[r²SCAN+rVV10] Ag3AsSe4 (I-42m, No. 121): average Bader volume per Ag atom = 23.4 Å³, average Bader volume per As atom = 18.7 Å³, average Bader volume per Se atom = 29.1 Å³
[r2SCAN] Ba2Pd6InSi (R-3m, No. 166): average Bader volume per Ba atom = 27.7 Å³, average Bader volume per Pd atom = 22.7 Å³, average Bader volume per In atom = 21.5 Å³, average Bader volume per Si atom = 12.8 Å³
[r²SCAN+rVV10] Cs2YCuI6 (C2/m): average Bader volume per Cs atom = 40.5 Å³, average Bader volume per Y atom = 15.9 Å³, average Bader volume per Cu atom = 15.6 Å³, average Bader volume per I atom = 49.1 Å³
[r2SCAN] Sn6TaOF15 (Cc, No. 9): average Bader volume per Sn atom = 24.9 Å³, average Bader volume per Ta atom = 9.0 Å³, average Bader volume per O atom = 15.9 Å³, average Bader volume per F atom = 15.7 Å³
[r2SCAN] SrPdSn2 (R-3m, No. 166): average Bader volume per Sr atom = 21.1 Å³, average Bader volume per Pd atom = 24.4 Å³, average Bader volume per Sn atom = 30.5 Å³
[r2SCAN] LaTiAsO (P4/nmm, No. 129): average Bader volume per La atom = 20.1 Å³, average Bader volume per Ti atom = 12.9 Å³, average Bader volume per As atom = 31.7 Å³, average Bader volume per O atom = 13.7 Å³
[r2SCAN] AuSb2O6 (P21/c, No. 14): average Bader volume per Au atom = 16.8 Å³, average Bader volume per Sb atom = 9.4 Å³, average Bader volume per O atom = 12.6 Å³
[r²SCAN+rVV10] YI2F (Immm): average Bader volume per Y atom = 14.7 Å³, average Bader volume per I atom = 51.4 Å³, average Bader volume per F atom = 17.5 Å³
[r²SCAN+rVV10] Cs2TlBaBr6 (P21/c, No. 14): average Bader volume per Cs atom = 40.1 Å³, average Bader volume per Tl atom = 24.4 Å³, average Bader volume per Ba atom = 27.8 Å³, average Bader volume per Br atom = 43.8 Å³
[r²SCAN+U] CoSb2O6 (P321, No. 150): average Bader volume per Co atom = 8.5 Å³, average Bader volume per Sb atom = 9.0 Å³, average Bader volume per O atom = 12.0 Å³
[r2SCAN] BaC6 (P63/mmc): average Bader volume per Ba atom = 33.5 Å³, average Bader volume per C atom = 8.7 Å³
[r²SCAN+rVV10] Na2Al2Sb3 (P21/c, No. 14): average Bader volume per Na atom = 10.9 Å³, average Bader volume per Al atom = 10.7 Å³, average Bader volume per Sb atom = 50.4 Å³
[r2SCAN] Sc11Pt4In9 (Cmmm, No. 65): average Bader volume per Sc atom = 12.2 Å³, average Bader volume per Pt atom = 27.1 Å³, average Bader volume per In atom = 28.9 Å³
[r2SCAN] Ta2V4Co3C3 (C2/c, No. 15): average Bader volume per Ta atom = 14.1 Å³, average Bader volume per V atom = 8.7 Å³, average Bader volume per Co atom = 14.3 Å³, average Bader volume per C atom = 10.3 Å³
[r2SCAN] Sc2Rh3In (P-3m1, No. 164): average Bader volume per Sc atom = 9.9 Å³, average Bader volume per Rh atom = 20.8 Å³, average Bader volume per In atom = 16.1 Å³
[r²SCAN+rVV10] BaSI (C2/m): average Bader volume per Ba atom = 27.8 Å³, average Bader volume per S atom = 29.8 Å³, average Bader volume per I atom = 49.7 Å³
[r²SCAN+U] ZnNiHfO4 (Imma, No. 74): average Bader volume per Zn atom = 11.0 Å³, average Bader volume per Ni atom = 8.9 Å³, average Bader volume per Hf atom = 9.7 Å³, average Bader volume per O atom = 12.7 Å³
[r2SCAN] NdGaO3 (Pnma, No. 62): average Bader volume per Nd atom = 15.6 Å³, average Bader volume per Ga atom = 6.7 Å³, average Bader volume per O atom = 11.8 Å³
[r²SCAN+U] K5PuO5 (C2/c): average Bader volume per K atom = 20.5 Å³, average Bader volume per Pu atom = 19.6 Å³, average Bader volume per O atom = 18.2 Å³
[r2SCAN] VRh4Zn2Sn (P4/mmm, No. 123): average Bader volume per V atom = 9.7 Å³, average Bader volume per Rh atom = 17.0 Å³, average Bader volume per Zn atom = 10.9 Å³, average Bader volume per Sn atom = 14.4 Å³
[r²SCAN+rVV10] Cs2LiAlBr6 (Fm-3m, No. 225): average Bader volume per Cs atom = 35.4 Å³, average Bader volume per Li atom = 4.1 Å³, average Bader volume per Al atom = 5.1 Å³, average Bader volume per Br atom = 36.0 Å³
[r2SCAN] HoPt3 (Pm-3m, No. 221): average Bader volume per Ho atom = 12.7 Å³, average Bader volume per Pt atom = 18.3 Å³
[r2SCAN] Nb2FePd (P4/mmm): average Bader volume per Nb atom = 14.7 Å³, average Bader volume per Fe atom = 13.7 Å³, average Bader volume per Pd atom = 18.6 Å³
[r2SCAN] ZrNi2Al3 (P6/mmm, No. 191): average Bader volume per Zr atom = 15.4 Å³, average Bader volume per Ni atom = 23.2 Å³, average Bader volume per Al atom = 8.5 Å³